compound & space group & theory & V$_{zz}$(Na) [×10²¹ V/m²] & electric field gradient asymmetry η at the sodium nucleus & absolute value of the nuclear quadrupole coupling constant of sodium [MHz] & frequency of the uppermost Na NQR line [MHz] & V$_{zz}$(Tl) [×10²¹ V/m²] & electric field gradient asymmetry η at the thallium nucleus \\
\hline
NaTl$_{2}$Cr$_{3}$F$_{12}$ & C2/m & r²SCAN+U & -1.26 & 0.29 & 3.17 & 1.61 & -10.2 & 0.13 \\